Sc4Te3Se3 (space group No. 5)
functional: HSE06
density: 4.871 g/cm³
mean distance to the nearest neighbour: 2.727 Å
lattice constant a: 12.11 Å
lattice constant b: 7.032 Å
lattice constant c: 7.585 Å
β of the conventional cell: 122.5 °

AgAu5 (space group No. 2)
functional: PBEsol
density: 17.86 g/cm³
mean distance to the nearest neighbour: 2.863 Å
mean distance from Ag to its 12 nearest neighbours: 2.878 Å